| compound | symmetry | method | remark | ΔE_f [eV/atom] |
|---|---|---|---|---|
| LiAsH6 | R-3, #148 | r2SCAN meta-GGA | - | 0.25 |
| Al2GaNP2 | P3m1, #156 | WC | - | -0.52 |
| TiSiC2 | P3m1, #156 | PET-OMAD-S (machine-learned potential) | - | -0.10 |
| BiCa2 | I4/mmm, #139 | revTPSS | - | -0.81 |
| InTa3C | Pm-3m, #221 | r2SCAN meta-GGA | - | -0.07 |
| ordered InSb0.25P0.75 | P-43m, #215 | PET-OMAD-S (machine-learned potential) | - | -0.13 |
| LiAsCl6 | R-3, #148 | PET-MAD-S 1.6+D3(BJ) (machine-learned potential) | - | -0.97 |
| WRuN | P4/nmm, #129 | DFT (PBEsol) | - | -0.15 |
| Sr2PBr | R-3m, #166 | DFT (PBEsol) | - | -1.64 |
| ZrTaC2 | P-6m2, #187 | DFT-LDA | - | -0.22 |
| AlPt2Ti | P4mm, #99 | WC | - | -0.84 |
| PbSiGe2 | P-4m2, #115 | rSCAN | - | 0.22 |
| WMoGe2Si2 | P4mm | MACE-MPA-0 (machine-learned potential) | - | -0.22 |
| SnRu2Lu | Fm-3m, #225 | DFT-LDA | - | -0.39 |
| 1T-LiTiS2 | P-3m1 | r2SCAN meta-GGA | - | -1.65 |
| Cu2WTa | Fm-3m, #225 | DFT (PBE) | doubtful: it includes the strain energy of another functional's geometry | 0.42 |